Simulation summary

an independent-particle absorption spectrum (r2SCAN, shifted to G0W0's gap) run on O8 Ta2 Zn3 (space group C2/c), gap: G0W0, wavelength: 589, thickness: 500 finished: calculated height of the onset of absorption above the band gap = 0.21 eV, refractive index at 589 nm = 1.98, birefringence at 589 nm = 0.026
an independent-particle absorption spectrum (r2SCAN+rVV10, shifted to HSE06's gap) run on H3 Na1 O3 Zn1 (space group P42bc), gap: HSE06, wavelength: 589, thickness: 500 finished: calculated height of the onset of absorption above the band gap = 0.11 eV, refractive index at 589 nm = 1.60, birefringence at 589 nm = 0.016
r²SCAN run on orthorhombic perovskite BaPbO3, gap: own, wavelength: 589, thickness: 500 finished: calculated height of the onset of absorption above the band gap = 0.68 eV, calculated Kane energy of the transition across the least direct gap = 0.00 eV, refractive index at 589 nm = 2.79, birefringence at 589 nm = 0.138
an independent-particle absorption spectrum (r2SCAN+U, shifted to HSE06's gap) run on Mn1 Nd4 Ni3 O12 (space group P-1), gap: HSE06, wavelength: 633, thickness: 200 (remark: 4f levels left out) finished: calculated height of the onset of absorption above the band gap = 0.25 eV, refractive index at 633 nm = 2.24, birefringence at 633 nm = 0.564
an independent-particle absorption spectrum (r2SCAN+rVV10, shifted to HSE06's gap) run on Li2BeSiS4 (space group I-4) finished: calculated height of the onset of absorption above the band gap = 0.82 eV, birefringence at 589 nm = 0.011, refractive index at 589 nm = 2.19
an independent-particle absorption spectrum (r2SCAN, shifted to HSE06's gap) run on Na1 Nd5 Se8 (space group I-4) (remark: 4f levels left out) finished: calculated height of the onset of absorption above the band gap = 0.24 eV, birefringence at 589 nm = 0.020, refractive index at 589 nm = 3.14
r²SCAN run on B3 Bi2 Na3 O9 (space group P21/c), gap: own, wavelength: 589, thickness: 500 finished: calculated height of the onset of absorption above the band gap = 0.07 eV, calculated Kane energy of the transition across the least direct gap = 0.32 eV, refractive index at 589 nm = 1.89, birefringence at 589 nm = 0.149